Calculated properties

Q: What does r2SCAN ΔSCF on r2SCAN+rVV10 geometries give for an N atom (in C10H30N5Ta; bonded to 2 C and Ta, and to Hf of the surface; N-C 1.48 Å, N-Ta 2.70 Å, N-surface Hf 2.25 Å) of reacted Ta(NMe2)5 (split into C8H24N4Ta (on Hf and O) and C2H6N (on Hf)) on bare monoclinic-phase HfO2 (001) substrate (coverage 0.95 per nm²) (remark: not checked against measurements; the surface is metastable, as it has a lower form; includes a rearrangement of the slab; other products may be lower)?
A: The core-level N 1s binding-energy shift relative to N bonded to 2 C and Ta in gaseous Ta(NMe2)5, a mean over 5 such atoms is 0.01 eV, the ΔEIS(N 1s) relative to N bonded to 2 C and Ta in gaseous Ta(NMe2)5, averaged over 5 such atoms is 1.09 eV and the ΔEFS, final-state part of the N 1s CLS referenced to N bound to 2 C and Ta in gaseous Ta(N(CH3)2)5, mean of 5 such atoms is -1.08 eV.

Q: What does PBEsol ΔSCF on r2SCAN+rVV10 geometries give for an N atom (in ClH2NOV; bonded to 2 H and V; donating an H bond to O) of the adsorbed product of the step O-VOCl2* + NH3 → O-VOCl(NH2)* + HCl (earlier: VOCl3 binds at O-H and loses Cl as HCl) on hydroxylated α-cristobalite SiO2(101) (single silanols, 4.9 OH/nm²) (coverage 0.61 per nm²) (remark: not checked against measurements; the product may have lower forms)?
A: The ΔBE(N 1s) vs. gas-phase NH3 (reference N bonded to 3 H) is -1.36 eV.

Q: What does PBEsol ΔSCF on r2SCAN+rVV10 geometries give for an N atom (bonded to 2 C and Sn, and to Si of the surface; one of 2 alike) of intact adsorbed Sn(NMe2)4 on β-Si3N4 (0001) surface without adsorbates (coverage 0.67 per nm²) (remark: not checked against measurements; the surface is metastable, as it has a lower form)?
A: The N 1s BE shift vs. N bonded to 2 C and Sn in Sn(NMe2)4(g) is 1.62 eV.